{"compound": "ZrSi5C6", "space_group": "P3m1", "method": "SCAN", "electron effective mass [m_e]": 0.34}
{"compound": "Pb1 Sb2 Te4", "space_group": "I4̄m2, tetragonal", "method": "PBEsol", "volume [Å³/atom]": 34}
{"compound": "V-Pd-Ga compound V₆Pd₇Ga₁₆", "space_group": "Fm3̄m, cubic", "method": "PBE", "largest spin moment on one atom [μB]": 1.800}
{"compound": "vanadium tungsten oxide (VWO₅)", "space_group": "I4mm, tetragonal", "method": "PBE", "density of states at the Fermi level [states/eV per atom]": 0.327, "spin polarisation near the Fermi level [%]": 7.27}
{"compound": "Ti-Ag-Cu compound Ti₂AgCu", "space_group": "P4mm, tetragonal", "system": "[001]–[100] shear strain: +2.25%", "method": "LDA", "density of states within about 0.2 eV of the Fermi level [states/eV per atom]": 0.562, "mean Fermi velocity [10⁵ m/s]": 3.869, "energy relative to the unstrained cell [meV/atom]": 2.292, "shear stress [GPa]": 2.189}
{"compound": "calcium nickel oxide (CaNi₄O₈)", "space_group": "R3̄m, rhombohedral", "method": "revPBE", "density of states within about 0.4 eV of the Fermi level [states/eV per atom]": 0.455, "spin polarisation near the Fermi level [%]": 29.30, "largest spin moment on one atom [μB]": 1.381}
{"compound": "vanadium tantalum oxide (VTaO₄)", "space_group": "Cmc2₁, orthorhombic", "method": "r2SCAN", "magnetic moment [μB/atom]": 0.3}
{"compound": "B2 C2 Mn1 Rh3", "space_group": "P6̄m2, hexagonal", "system": "uniaxially strained by +2.4% along [0001], zero transverse strain", "method": "PBE", "density of states within about 0.2 eV of the Fermi level [states/eV per atom]": 0.296}
{"compound": "titanium molybdenum silicide (TiMoSi₂)", "space_group": "P2₁/m, monoclinic", "system": "[001] axis strained uniaxially by -3.6%", "method": "revTPSS", "density of states within about 0.2 eV of the Fermi level [states/eV per atom]": 0.411}
{"compound": "NaTl-type LiCd", "method": "r2SCAN", "elastic constant C44 [GPa]": 36.25, "Poisson's ratio (Hill average)": 0.298}
{"compound": "MoB (molybdenum monoboride)", "space_group": "I4₁/amd, tetragonal", "system": "(001)-plane biaxial strain: -1.6%", "method": "PBE", "remark": "doubtful: the average over energy may be far from the value at the Fermi level itself, and can even change the other way", "density of states within about 0.2 eV of the Fermi level [states/eV per atom]": 0.312}
{"compound": "Cd2SeTe", "space_group": "R3m", "method": "PBE0@PBE", "calculated band gap [eV]": 1.6}
{"compound": "C2 Ge1 Mg1 N4", "space_group": "C2/m, monoclinic", "method": "PBE", "volume [Å³/atom]": 12}
{"compound": "simple cubic elemental bismuth", "space_group": "Pm3̄m, cubic", "measured": "Bi (R-3m): density 9747 kg/m³ (293 K)", "method": "r2SCAN", "density [g/cm³]": 10.10, "mean distance to the nearest neighbour [Å]": 3.251, "lattice constant a [Å]": 3.251, "mean distance from the Bi site to its 6 nearest neighbours [Å]": 3.251}
{"compound": "magnesium zirconium oxide (Mg₃Zr₂O₇)", "space_group": "Cmc2₁, orthorhombic", "method": "rigid-ion Morse (force field)", "volume [Å³/atom]": 12}
{"compound": "Pt-Zn-Bi compound Pt₃Zn₃Bi₂", "space_group": "Pmm2, orthorhombic", "method": "PBEsol", "density [g/cm³]": 13.73, "mean distance to the nearest neighbour [Å]": 2.625, "lattice constant a [Å]": 4.958, "lattice constant b [Å]": 6.447, "lattice constant c [Å]": 4.540, "mean distance from the Bi site to its 12 nearest neighbours [Å]": 2.990}
{"compound": "As1 Ga2 N1", "space_group": "Cm, monoclinic", "method": "PBEsol", "density [g/cm³]": 5.805, "mean distance to the nearest neighbour [Å]": 2.085, "lattice constant a [Å]": 18.63, "lattice constant b [Å]": 3.568, "lattice constant c [Å]": 5.897, "β of the conventional cell [°]": 90.20}
{"compound": "titanium chromium nitride (Ti₂CrN₃)", "space_group": "C2/m, monoclinic", "method": "PBEsol", "density of states within about 0.4 eV of the Fermi level [states/eV per atom]": 0.460, "spin polarisation near the Fermi level [%]": -7.54, "shear modulus (Hill average) [GPa]": 183.3, "Young's modulus (Hill average) [GPa]": 455.6, "largest spin moment on one atom [μB]": 1.502, "Poisson's ratio (Hill average)": 0.243}
{"compound": "In2TeSe", "system": "sheet, +1% uniaxial strain in its plane, at right angles to a shortest lattice vector", "method": "HSE06", "calculated band gap [eV]": 1.9}
{"compound": "L12 TiPt₃", "method": "r2SCAN", "bulk modulus [GPa]": 260}
{"compound": "zirconium platinum sulfide (ZrPtS₄)", "space_group": "P2/c, monoclinic", "system": "external pressure of 4 GPa", "method": "PBE+D3(BJ)", "lattice constant a [Å]": 5.384, "lattice constant b [Å]": 6.777, "lattice constant c [Å]": 6.070, "density [g/cm³]": 6.217, "mean distance to the nearest neighbour [Å]": 2.429, "shortest distance from S to its first shell of neighbours [Å]": 2.388}
{"compound": "Ge1 Pb1 S1 Se1", "space_group": "Pmn2₁, orthorhombic", "system": "[001]–[100] shear strain: +1.5%", "method": "PET-OMAD-S (machine-learned potential)", "energy relative to the unstrained cell [meV/atom]": 0.870, "shear stress [GPa]": 0.768}
{"compound": "Mn3 S1 Se2", "space_group": "C2/m, monoclinic", "system": "(010)-plane biaxial strain: +4.5%", "method": "PBE", "magnetic moment [μB/atom]": 0.0}
{"compound": "indium gallium nitride (In₅GaN₆)", "space_group": "Pmm2, orthorhombic", "system": "(001)-plane biaxial strain: +1.5%", "method": "GFN1-xTB (tight binding)", "volume [Å³/atom]": 17}